Calculated properties

Calculations on Ta2Os5Ga2 (No. 63) with DFT-r2SCAN yield a total magnetic moment per atom of 0.00 μ_B/atom.
Calculations on AgB3O5 (No. 190) with DFT-r2SCAN yield a mass density of 3.16 g/cc, an energy relative to competing phases of 53 meV atom⁻¹ and a cohesive energy (E_coh) of 6.10 eV/atom.
Calculations on the (110) surface of Ru2PtGa3 (Cmmm) with DFT-r2SCAN yield a specific surface energy of 1.94 J m⁻².
With r2SCAN+rVV10, we obtain for a (0 0 1)-oriented surface of Li2MgCl4 (No. 91) a specific surface energy of 0.35 J m⁻².